Relaxed structures from a DFT study of these cases:
- the reaction Sn(Me2amd)2* + F* + H(Me2amd)(g) → Sn(Me2amd)3* + HF(g) (Me2amd = N,N'-dimethylacetamidinate) at a top Sn atom (originally bonded to 5 O and 1 F) on fluorinated rutile SnO2(110), with 9.3 F per nm²
- the reaction Sn(Me2amd)3* + F* → Sn vacancy + SnF(Me2amd)3(g) (Me2amd = N,N'-dimethylacetamidinate) at a top Sn atom (originally bonded to 5 O and 1 F) on fluorinated rutile SnO2(110), with 9.3 F per nm²
- the reaction Sn* + 4 F* → Sn vacancy + SnF4(g) at a top Sn atom (originally bonded to 5 O and 1 F) on fluorinated rutile SnO2(110), with 9.3 F per nm²
- the reaction Sn* + 4 F* + 3 H(Me2amd)(g) → Sn vacancy + SnF(Me2amd)3(g) + 3 HF(g) (Me2amd = N,N'-dimethylacetamidinate) at a top Sn atom (originally bonded to 5 O and 1 F) on fluorinated rutile SnO2(110), with 9.3 F per nm²
- a top Sn atom (originally bonded to 5 O and 1 F) carrying 2 Me2amd (the surface has 2 F fewer; Me2amd = N,N'-dimethylacetamidinate) on fluorinated rutile SnO2(110), with 9.3 F per nm²
- a top Sn atom (originally bonded to 5 O and 1 F) carrying 3 Me2amd (the surface has 3 F fewer; Me2amd = N,N'-dimethylacetamidinate) on fluorinated rutile SnO2(110), with 9.3 F per nm²

They can include metastable forms and reference structures, such as a clean host or a free molecule. Learned potentials proposed many of the starting structures, and made any amorphous part.

A slab (C12F21H27N6O84Sn48), relaxed in r2SCAN+rVV10 with the first 78 atoms held:
198
Lattice="11.7086 0 0 4.0184 10.9974 0 0 0 35" pbc="T T F"
F 2.622 1.834 6.001
F 5.241 3.667 6.001
F 7.865 5.499 6.001
F 10.487 7.33 6.001
F 13.108 9.16 6
F 4.019 10.996 6
F 7.162 0.92 6.77
F 9.783 2.751 6.77
F 12.404 4.586 6.769
F 3.317 6.419 6.77
F 5.939 8.251 6.77
F 8.559 10.085 6.769
Sn 11.705 0.003 7.896
Sn 2.618 1.837 7.897
Sn 5.239 3.67 7.898
Sn 7.86 5.502 7.898
Sn 10.481 7.336 7.897
Sn 13.102 9.168 7.897
O 9.626 0.187 8.003
O 4.697 1.655 8.011
O 12.247 2.02 8.004
O 7.318 3.487 8.01
O 3.159 3.853 8.006
O 9.939 5.321 8.011
O 5.781 5.686 8.006
O 12.56 7.154 8.012
O 8.402 7.519 8.005
O 3.473 8.987 8.01
O 11.023 9.352 8.005
O 6.094 10.82 8.011
Sn 5.851 0.004 8.1
Sn 8.472 1.837 8.101
Sn 11.093 3.67 8.098
Sn 13.714 5.503 8.1
Sn 4.627 7.336 8.1
Sn 7.248 9.169 8.099
O 7.161 0.921 9.353
O 9.782 2.755 9.352
O 12.402 4.587 9.352
O 3.316 6.42 9.352
O 5.937 8.254 9.352
O 8.558 10.087 9.352
O 11.704 0.006 9.982
O 2.617 1.838 9.983
O 5.239 3.671 9.983
O 7.86 5.503 9.983
O 10.481 7.336 9.983
O 13.102 9.17 9.983
Sn 1.308 0.92 11.277
Sn 3.929 2.753 11.277
Sn 6.55 4.586 11.278
Sn 9.171 6.419 11.278
Sn 11.792 8.252 11.277
Sn 14.413 10.085 11.277
O 9.217 0.772 11.363
Sn 7.162 0.921 11.416
O 5.106 1.071 11.364
O 11.839 2.604 11.364
Sn 9.783 2.753 11.415
O 7.727 2.903 11.363
O 2.751 4.437 11.364
Sn 12.404 4.586 11.414
O 10.348 4.736 11.364
O 5.373 6.27 11.362
Sn 3.317 6.42 11.415
O 12.969 6.569 11.362
O 7.994 8.103 11.363
Sn 5.938 8.252 11.415
O 3.882 8.402 11.363
O 10.614 9.936 11.362
Sn 8.559 10.085 11.415
O 6.503 10.235 11.362
O 11.706 0.004 12.594
O 2.618 1.837 12.595
O 5.239 3.671 12.595
O 7.86 5.504 12.595
O 10.482 7.336 12.595
O 13.102 9.169 12.594
O 7.157 0.942 13.411
O 9.762 2.725 13.479
O 12.395 4.557 13.464
O 3.328 6.399 13.454
O 5.949 8.268 13.461
O 8.576 10.115 13.481
Sn 2.609 1.839 14.613
Sn 5.248 3.674 14.622
Sn 7.876 5.52 14.63
Sn 10.492 7.331 14.618
Sn 13.084 9.168 14.646
Sn 4.015 10.98 14.62
O 9.665 0.131 14.707
O 4.655 1.711 14.707
O 12.257 1.97 14.721
O 7.295 3.556 14.725
O 3.179 3.819 14.713
O 9.919 5.345 14.66
O 5.819 5.667 14.719
O 12.554 7.17 14.676
O 8.433 7.504 14.682
O 3.441 8.998 14.706
O 11.044 9.305 14.654
O 6.076 10.852 14.682
Sn 5.897 0.041 14.803
Sn 8.432 1.805 14.816
Sn 11.053 3.642 14.792
Sn 13.703 5.487 14.771
Sn 4.637 7.34 14.76
Sn 7.283 9.196 14.784
O 7.157 0.923 16.04
O 9.716 2.747 16.133
O 12.381 4.537 16.081
O 3.342 6.388 16.057
O 5.967 8.275 16.068
O 8.582 10.162 16.14
O 10.507 7.319 16.644
O 2.606 1.795 16.683
O 5.222 3.736 16.697
O 7.951 5.567 16.714
O 13.051 9.109 16.732
O 4.044 10.934 16.679
Sn 6.592 4.663 17.85
Sn 1.253 0.916 17.921
Sn 3.901 2.759 17.863
Sn 14.406 10.045 17.92
Sn 9.259 6.496 18.034
O 13.012 6.464 18.014
Sn 11.828 8.088 17.994
O 3.893 8.403 18.028
O 2.755 4.359 18.072
O 10.251 4.664 18.143
O 5.432 6.275 18.051
Sn 3.347 6.382 18.123
O 8.059 8.211 18.142
Sn 5.977 8.306 18.13
F 10.632 9.825 18.118
O 6.518 10.332 18.121
O 11.769 2.516 18.159
Sn 9.617 2.632 18.222
Sn 12.336 4.52 18.159
Sn 8.602 10.254 18.206
O 9.375 0.663 18.304
O 5.156 1.272 18.348
O 7.514 2.949 18.374
F 2.495 1.885 19.248
F 5.188 3.788 19.318
F 7.802 5.692 19.267
O 10.579 7.287 19.294
F 13.267 8.892 19.265
F 4.156 10.842 19.299
H 12.184 10.651 19.805
F 3.425 6.307 20.044
Sn 6.47 2.057 20.062
F 12.421 4.49 20.094
F 5.911 8.298 20.066
N 8.72 10.404 20.336
N 9.429 2.712 20.386
H 9.482 8.476 20.587
H 10.734 1.119 20.653
C 12.042 10.518 20.866
C 4.108 0.42 21.032
N 4.537 1.659 20.973
H 11.499 2.684 20.974
N 7.446 3.744 21.009
H 7.775 8.596 21.039
H 11.481 9.593 21.036
C 10.577 2.106 21.079
C 8.757 3.652 21.092
H 5.833 5.088 21.137
C 8.736 9.114 21.057
N 7.338 0.69 21.344
H 2.849 2.9 21.295
H 13.036 10.411 21.311
H 9.425 5.601 21.568
C 3.839 2.706 21.717
H 4.405 3.629 21.657
C 6.734 4.822 21.688
H 7.338 5.723 21.745
H 6.527 10.135 21.658
H 2.185 0.87 21.829
C 2.945 0.095 21.928
H 10.57 4.355 22.003
C 9.512 4.593 21.986
H 10.346 1.974 22.139
H 9.041 9.287 22.093
C 7.113 0.898 22.673
H 6.453 4.5 22.693
H 3.746 2.438 22.77
H 3.252 0.074 22.978
N 6.453 1.941 23.044
H 9.103 4.615 22.998
H 11.353 9.856 23.334
H 12.795 10.829 23.521
C 11.706 10.854 23.6
C 6.204 2.195 24.442
H 5.612 3.108 24.534
H 7.418 0.063 24.631
H 5.633 1.396 24.936
H 7.121 2.347 25.026

A slab (C12F21H27N6O84Sn48), relaxed in r2SCAN+rVV10 with the first 78 atoms held:
198
Lattice="11.7086 0 0 4.0184 10.9974 0 0 0 35" pbc="T T F"
F 2.622 1.834 6.001
F 5.241 3.667 6.001
F 7.865 5.499 6.001
F 10.487 7.33 6.001
F 13.108 9.16 6
F 4.019 10.996 6
F 7.162 0.92 6.77
F 9.783 2.751 6.77
F 12.404 4.586 6.769
F 3.317 6.419 6.77
F 5.939 8.251 6.77
F 8.559 10.085 6.769
Sn 11.705 0.003 7.896
Sn 2.618 1.837 7.897
Sn 5.239 3.67 7.898
Sn 7.86 5.502 7.898
Sn 10.481 7.336 7.897
Sn 13.102 9.168 7.897
O 9.626 0.187 8.003
O 4.697 1.655 8.011
O 12.247 2.02 8.004
O 7.318 3.487 8.01
O 3.159 3.853 8.006
O 9.939 5.321 8.011
O 5.781 5.686 8.006
O 12.56 7.154 8.012
O 8.402 7.519 8.005
O 3.473 8.987 8.01
O 11.023 9.352 8.005
O 6.094 10.82 8.011
Sn 5.851 0.004 8.1
Sn 8.472 1.837 8.101
Sn 11.093 3.67 8.098
Sn 13.714 5.503 8.1
Sn 4.627 7.336 8.1
Sn 7.248 9.169 8.099
O 7.161 0.921 9.353
O 9.782 2.755 9.352
O 12.402 4.587 9.352
O 3.316 6.42 9.352
O 5.937 8.254 9.352
O 8.558 10.087 9.352
O 11.704 0.006 9.982
O 2.617 1.838 9.983
O 5.239 3.671 9.983
O 7.86 5.503 9.983
O 10.481 7.336 9.983
O 13.102 9.17 9.983
Sn 1.308 0.92 11.277
Sn 3.929 2.753 11.277
Sn 6.55 4.586 11.278
Sn 9.171 6.419 11.278
Sn 11.792 8.252 11.277
Sn 14.413 10.085 11.277
O 9.217 0.772 11.363
Sn 7.162 0.921 11.416
O 5.106 1.071 11.364
O 11.839 2.604 11.364
Sn 9.783 2.753 11.415
O 7.727 2.903 11.363
O 2.751 4.437 11.364
Sn 12.404 4.586 11.414
O 10.348 4.736 11.364
O 5.373 6.27 11.362
Sn 3.317 6.42 11.415
O 12.969 6.569 11.362
O 7.994 8.103 11.363
Sn 5.938 8.252 11.415
O 3.882 8.402 11.363
O 10.614 9.936 11.362
Sn 8.559 10.085 11.415
O 6.503 10.235 11.362
O 11.706 0.004 12.594
O 2.618 1.837 12.595
O 5.239 3.671 12.595
O 7.86 5.504 12.595
O 10.482 7.336 12.595
O 13.102 9.169 12.594
O 7.162 0.92 13.412
O 9.761 2.732 13.479
O 12.388 4.563 13.465
O 3.326 6.406 13.456
O 5.966 8.259 13.465
O 8.587 10.099 13.479
Sn 2.613 1.838 14.616
Sn 5.241 3.667 14.624
Sn 7.861 5.509 14.615
Sn 10.495 7.322 14.623
Sn 13.101 9.172 14.636
Sn 4.023 10.985 14.623
O 9.675 0.139 14.697
O 4.655 1.705 14.7
O 12.261 1.975 14.719
O 7.285 3.545 14.7
O 3.174 3.821 14.709
O 9.91 5.343 14.679
O 5.806 5.661 14.71
O 12.549 7.172 14.682
O 8.44 7.491 14.719
O 3.46 9.004 14.681
O 11.052 9.289 14.697
O 6.082 10.855 14.681
Sn 5.898 0.031 14.814
Sn 8.431 1.803 14.814
Sn 11.053 3.641 14.794
Sn 13.703 5.492 14.767
Sn 4.641 7.343 14.767
Sn 7.29 9.197 14.794
O 7.158 0.926 16.04
O 9.714 2.75 16.136
O 12.376 4.554 16.079
O 3.324 6.408 16.065
O 5.978 8.267 16.078
O 8.585 10.151 16.135
O 2.607 1.814 16.689
O 5.196 3.731 16.7
O 7.887 5.506 16.687
O 10.521 7.258 16.685
O 13.14 9.116 16.694
O 4.071 10.941 16.687
Sn 1.288 0.905 17.934
Sn 3.881 2.775 17.889
Sn 6.544 4.642 17.882
Sn 9.19 6.435 17.933
Sn 11.807 8.223 17.933
Sn 14.432 10.063 17.937
O 12.935 6.539 18.05
O 3.919 8.424 18.045
O 2.731 4.399 18.072
Sn 12.328 4.542 18.147
O 10.236 4.685 18.133
O 5.413 6.277 18.07
Sn 3.308 6.431 18.131
Sn 6.004 8.31 18.144
O 6.591 10.322 18.131
O 11.777 2.528 18.157
Sn 9.611 2.63 18.229
O 8.086 8.138 18.157
Sn 8.738 10.211 18.228
O 9.394 0.668 18.33
O 10.653 9.732 18.313
O 5.15 1.295 18.383
O 7.506 2.945 18.378
F 2.486 1.917 19.267
F 5.147 3.798 19.332
F 7.821 5.668 19.261
F 10.556 7.121 19.318
F 13.29 8.897 19.255
F 4.195 10.851 19.316
H 12.056 10.528 19.857
F 3.373 6.343 20.05
Sn 6.431 2.007 20.062
F 12.364 4.567 20.083
F 5.95 8.286 20.08
N 9.442 2.741 20.39
N 8.699 10.415 20.385
H 10.822 1.206 20.623
H 9.588 8.554 20.635
C 12.123 10.554 20.931
N 4.509 1.659 21.014
H 11.503 2.795 21.004
N 7.413 3.718 20.993
H 7.859 8.535 21.016
C 4.097 0.411 21.094
C 10.61 2.169 21.079
C 8.725 3.638 21.103
C 8.777 9.122 21.084
H 5.765 5.012 21.163
H 13.182 10.62 21.204
H 11.72 9.612 21.316
N 7.349 0.698 21.376
H 2.786 2.83 21.394
H 4.319 3.646 21.634
C 6.692 4.784 21.684
H 9.303 5.584 21.701
H 7.268 5.707 21.701
C 3.807 2.7 21.76
H 6.599 10.082 21.829
H 2.169 0.803 21.908
C 2.973 0.076 22.035
H 10.373 1.989 22.13
H 10.501 4.362 22.077
C 9.435 4.558 22.057
H 9.032 9.282 22.136
C 7.168 0.953 22.706
H 6.46 4.473 22.705
H 3.789 2.467 22.826
H 3.299 0.139 23.078
N 6.466 1.97 23.07
H 9.014 4.504 23.063
H 12.895 10.83 23.399
H 11.37 9.989 23.573
C 11.843 10.971 23.648
C 6.24 2.239 24.47
H 5.595 3.116 24.56
H 7.749 0.317 24.676
H 5.735 1.417 24.997
H 7.161 2.463 25.025

A slab (C12F21H27N6O84Sn48), relaxed in r2SCAN+rVV10 with the first 78 atoms held:
198
Lattice="11.7086 0 0 4.0184 10.9974 0 0 0 35" pbc="T T F"
F 2.622 1.834 6.001
F 5.241 3.667 6.001
F 7.865 5.499 6.001
F 10.487 7.33 6.001
F 13.108 9.16 6
F 4.019 10.996 6
F 7.162 0.92 6.77
F 9.783 2.751 6.77
F 12.404 4.586 6.769
F 3.317 6.419 6.77
F 5.939 8.251 6.77
F 8.559 10.085 6.769
Sn 11.705 0.003 7.896
Sn 2.618 1.837 7.897
Sn 5.239 3.67 7.898
Sn 7.86 5.502 7.898
Sn 10.481 7.336 7.897
Sn 13.102 9.168 7.897
O 9.626 0.187 8.003
O 4.697 1.655 8.011
O 12.247 2.02 8.004
O 7.318 3.487 8.01
O 3.159 3.853 8.006
O 9.939 5.321 8.011
O 5.781 5.686 8.006
O 12.56 7.154 8.012
O 8.402 7.519 8.005
O 3.473 8.987 8.01
O 11.023 9.352 8.005
O 6.094 10.82 8.011
Sn 5.851 0.004 8.1
Sn 8.472 1.837 8.101
Sn 11.093 3.67 8.098
Sn 13.714 5.503 8.1
Sn 4.627 7.336 8.1
Sn 7.248 9.169 8.099
O 7.161 0.921 9.353
O 9.782 2.755 9.352
O 12.402 4.587 9.352
O 3.316 6.42 9.352
O 5.937 8.254 9.352
O 8.558 10.087 9.352
O 11.704 0.006 9.982
O 2.617 1.838 9.983
O 5.239 3.671 9.983
O 7.86 5.503 9.983
O 10.481 7.336 9.983
O 13.102 9.17 9.983
Sn 1.308 0.92 11.277
Sn 3.929 2.753 11.277
Sn 6.55 4.586 11.278
Sn 9.171 6.419 11.278
Sn 11.792 8.252 11.277
Sn 14.413 10.085 11.277
O 9.217 0.772 11.363
Sn 7.162 0.921 11.416
O 5.106 1.071 11.364
O 11.839 2.604 11.364
Sn 9.783 2.753 11.415
O 7.727 2.903 11.363
O 2.751 4.437 11.364
Sn 12.404 4.586 11.414
O 10.348 4.736 11.364
O 5.373 6.27 11.362
Sn 3.317 6.42 11.415
O 12.969 6.569 11.362
O 7.994 8.103 11.363
Sn 5.938 8.252 11.415
O 3.882 8.402 11.363
O 10.614 9.936 11.362
Sn 8.559 10.085 11.415
O 6.503 10.235 11.362
O 11.706 0.004 12.594
O 2.618 1.837 12.595
O 5.239 3.671 12.595
O 7.86 5.504 12.595
O 10.482 7.336 12.595
O 13.102 9.169 12.594
O 7.198 0.931 13.407
O 8.585 10.087 13.439
O 9.765 2.728 13.498
O 12.384 4.56 13.465
O 3.324 6.409 13.451
O 5.943 8.241 13.45
Sn 2.614 1.847 14.621
Sn 5.256 3.654 14.641
Sn 7.862 5.496 14.633
Sn 10.492 7.324 14.633
Sn 13.097 9.174 14.647
Sn 4.024 10.989 14.628
Sn 5.913 0.045 14.732
O 9.675 0.142 14.717
O 4.656 1.695 14.661
O 12.262 1.98 14.722
O 7.3 3.536 14.675
O 3.192 3.827 14.719
O 9.912 5.348 14.702
O 5.806 5.653 14.734
O 12.546 7.178 14.694
O 8.429 7.477 14.718
O 3.451 9.006 14.694
Sn 7.267 9.177 14.724
O 11.05 9.293 14.68
O 6.084 10.854 14.67
Sn 11.048 3.638 14.814
Sn 13.703 5.49 14.752
Sn 4.629 7.334 14.771
Sn 8.447 1.809 14.858
O 7.131 0.916 16.034
O 8.598 10.111 15.988
O 12.375 4.581 16.065
O 3.304 6.422 16.051
O 5.964 8.281 16.05
O 9.71 2.77 16.198
O 2.621 1.835 16.686
O 5.325 3.597 16.728
O 7.903 5.439 16.732
O 10.504 7.297 16.713
O 13.079 9.183 16.729
O 4.07 10.962 16.692
Sn 1.334 0.91 17.929
Sn 14.42 10.102 17.948
Sn 3.942 2.712 17.951
O 2.781 4.394 17.995
Sn 6.546 4.618 17.974
O 5.399 6.286 18.021
Sn 9.184 6.429 17.963
Sn 11.775 8.257 17.991
O 3.884 8.431 18.048
Sn 8.708 10.179 17.976
O 11.854 2.554 18.108
Sn 12.406 4.56 18.118
Sn 3.315 6.424 18.113
O 12.94 6.583 18.063
O 8.076 8.154 18.07
Sn 5.981 8.302 18.116
O 6.603 10.294 18.093
O 10.306 4.725 18.185
O 9.461 0.744 18.439
O 4.91 1.083 18.443
Sn 9.743 2.694 18.355
O 10.55 9.711 18.469
O 7.735 3.234 18.914
F 5.088 3.872 19.243
F 2.475 1.932 19.33
F 7.703 5.853 19.284
F 13.207 9.023 19.302
F 4.264 10.791 19.27
F 10.518 7.144 19.364
F 12.569 4.578 20.046
F 3.34 6.37 20.043
F 6.033 8.338 20.05
H 11.889 10.931 20.051
N 10.236 2.829 20.547
H 10.778 0.835 20.664
H 12.155 1.941 20.793
H 5.406 0.43 21.069
C 11.108 1.783 21.066
Sn 7.436 3.207 21.105
C 12.132 10.881 21.107
H 3.806 1.133 21.22
N 9.031 4.634 21.209
H 5.883 6.624 21.227
H 13.129 10.442 21.205
C 10.147 3.928 21.297
N 5.436 2.455 21.434
H 3.024 4.397 21.515
C 4.822 1.166 21.62
H 7.995 6.396 21.585
H 11.414 10.205 21.589
N 8.052 1.208 21.663
H 9.739 6.548 21.705
C 4.959 3.618 21.85
N 5.856 4.592 21.764
C 8.894 5.891 21.921
C 5.553 5.981 22.041
H 4.479 6.14 22.129
H 11.03 1.724 22.155
H 12.085 3.724 22.219
H 11.435 5.352 22.199
C 3.55 3.824 22.287
C 11.176 4.301 22.318
H 3.04 2.873 22.424
H 4.798 0.864 22.676
C 8.131 1.465 22.958
H 8.832 5.744 23.007
H 6.043 6.309 22.965
N 7.945 2.743 23.238
H 3.505 4.398 23.213
H 10.745 4.171 23.317
H 13.128 10.678 23.595
C 8.374 0.393 23.969
H 11.468 10.834 24.148
H 7.371 4.263 24.507
C 7.825 3.273 24.569
H 8.716 0.806 24.915
H 8.796 3.387 25.069
H 7.184 2.661 25.215

A slab (C12F21H27N6O84Sn48), relaxed in r2SCAN+rVV10 with the first 78 atoms held:
198
Lattice="11.7086 0 0 4.0184 10.9974 0 0 0 35" pbc="T T F"
F 2.622 1.834 6.001
F 5.241 3.667 6.001
F 7.865 5.499 6.001
F 10.487 7.33 6.001
F 13.108 9.16 6
F 4.019 10.996 6
F 7.162 0.92 6.77
F 9.783 2.751 6.77
F 12.404 4.586 6.769
F 3.317 6.419 6.77
F 5.939 8.251 6.77
F 8.559 10.085 6.769
Sn 11.705 0.003 7.896
Sn 2.618 1.837 7.897
Sn 5.239 3.67 7.898
Sn 7.86 5.502 7.898
Sn 10.481 7.336 7.897
Sn 13.102 9.168 7.897
O 9.626 0.187 8.003
O 4.697 1.655 8.011
O 12.247 2.02 8.004
O 7.318 3.487 8.01
O 3.159 3.853 8.006
O 9.939 5.321 8.011
O 5.781 5.686 8.006
O 12.56 7.154 8.012
O 8.402 7.519 8.005
O 3.473 8.987 8.01
O 11.023 9.352 8.005
O 6.094 10.82 8.011
Sn 5.851 0.004 8.1
Sn 8.472 1.837 8.101
Sn 11.093 3.67 8.098
Sn 13.714 5.503 8.1
Sn 4.627 7.336 8.1
Sn 7.248 9.169 8.099
O 7.161 0.921 9.353
O 9.782 2.755 9.352
O 12.402 4.587 9.352
O 3.316 6.42 9.352
O 5.937 8.254 9.352
O 8.558 10.087 9.352
O 11.704 0.006 9.982
O 2.617 1.838 9.983
O 5.239 3.671 9.983
O 7.86 5.503 9.983
O 10.481 7.336 9.983
O 13.102 9.17 9.983
Sn 1.308 0.92 11.277
Sn 3.929 2.753 11.277
Sn 6.55 4.586 11.278
Sn 9.171 6.419 11.278
Sn 11.792 8.252 11.277
Sn 14.413 10.085 11.277
O 9.217 0.772 11.363
Sn 7.162 0.921 11.416
O 5.106 1.071 11.364
O 11.839 2.604 11.364
Sn 9.783 2.753 11.415
O 7.727 2.903 11.363
O 2.751 4.437 11.364
Sn 12.404 4.586 11.414
O 10.348 4.736 11.364
O 5.373 6.27 11.362
Sn 3.317 6.42 11.415
O 12.969 6.569 11.362
O 7.994 8.103 11.363
Sn 5.938 8.252 11.415
O 3.882 8.402 11.363
O 10.614 9.936 11.362
Sn 8.559 10.085 11.415
O 6.503 10.235 11.362
O 11.706 0.004 12.594
O 2.618 1.837 12.595
O 5.239 3.671 12.595
O 7.86 5.504 12.595
O 10.482 7.336 12.595
O 13.102 9.169 12.594
O 7.173 0.938 13.397
O 8.574 10.103 13.446
O 9.762 2.747 13.466
O 12.389 4.587 13.464
O 3.31 6.423 13.465
O 5.932 8.256 13.455
Sn 0.001 0 14.629
Sn 2.613 1.851 14.635
Sn 7.851 5.515 14.634
Sn 10.488 7.33 14.633
Sn 13.094 9.175 14.648
Sn 5.902 0.041 14.743
O 9.669 0.141 14.698
O 4.651 1.701 14.692
O 12.269 1.987 14.695
O 7.286 3.55 14.712
Sn 5.237 3.666 14.652
O 3.174 3.832 14.688
O 9.911 5.354 14.714
O 5.789 5.661 14.705
O 12.543 7.178 14.709
O 8.432 7.496 14.68
O 3.449 9.01 14.715
Sn 7.26 9.18 14.733
O 11.049 9.295 14.674
O 6.08 10.86 14.697
Sn 8.432 1.814 14.803
Sn 11.078 3.661 14.77
Sn 13.699 5.494 14.775
Sn 4.625 7.34 14.778
O 7.154 0.9 16.008
O 8.591 10.1 16.008
O 9.785 2.733 16.06
O 12.399 4.564 16.111
O 3.301 6.408 16.085
O 5.965 8.267 16.067
O 2.584 1.897 16.722
O 5.172 3.707 16.739
O 7.827 5.592 16.702
O 10.497 7.318 16.715
O 13.092 9.142 16.737
O 4.059 10.987 16.696
Sn 1.308 0.923 17.947
Sn 9.164 6.427 17.947
Sn 3.943 2.719 18.011
Sn 6.55 4.594 17.962
Sn 11.754 8.284 17.995
O 3.881 8.451 18.043
Sn 14.41 10.112 17.955
Sn 8.685 10.175 18.001
Sn 9.621 2.672 18.092
O 10.31 4.735 18.137
O 5.399 6.269 18.092
Sn 3.319 6.439 18.129
O 8.059 8.149 18.136
Sn 5.976 8.292 18.144
O 6.569 10.292 18.111
O 11.795 2.561 18.215
O 7.707 3.082 18.207
O 2.736 4.407 18.226
Sn 12.357 4.543 18.21
O 12.916 6.569 18.201
O 9.431 0.734 18.366
O 4.873 1.068 18.47
O 10.531 9.721 18.49
F 5.17 3.764 19.347
F 7.842 5.665 19.337
F 13.172 9.071 19.327
F 4.203 10.877 19.316
F 2.454 1.897 19.354
F 10.484 7.158 19.353
F 9.626 2.996 20.121
F 3.4 6.615 20.063
F 6.003 8.324 20.082
H 8.671 0.478 20.717
N 12.33 4.411 20.679
H 13.133 7.019 20.674
H 2.391 3.311 20.875
H 2.651 5.063 20.932
C 1.992 4.251 21.227
C 11.677 5.536 21.229
C 12.379 6.83 21.432
H 11.679 7.658 21.492
C 9.192 0.19 21.634
H 2.747 0.779 21.556
N 10.5 5.244 21.644
H 5.182 9.797 21.567
H 13.392 10.113 21.583
H 7.297 3.138 21.687
N 10.42 0.928 21.756
Sn 10.838 3.008 21.787
H 8.548 5.899 21.794
H 9.739 7.203 21.844
H 3.506 9.385 21.877
C 11.64 0.487 22.006
N 0.816 1.474 22.1
C 9.535 6.18 22.161
C 4.313 10.049 22.175
H 1.936 4.215 22.323
C 2.2 1.185 22.414
H 12.908 6.762 22.39
H 8.535 0.389 22.489
H 2.706 2.098 22.721
C 7.504 3.283 22.748
N 8.93 3.209 22.945
H 7.088 4.256 23.037
H 2.286 0.471 23.241
H 4.564 9.851 23.221
H 6.967 2.503 23.299
H 9.522 6.139 23.255
N 10.893 3.405 23.925
C 9.563 3.398 24.077
H 12.823 3.173 24.62
C 11.823 3.339 25.022
H 7.841 3.736 25.31
C 8.914 3.584 25.41
H 11.85 4.267 25.608
H 11.608 2.512 25.709
H 9.351 4.434 25.936
H 9.082 2.701 26.031
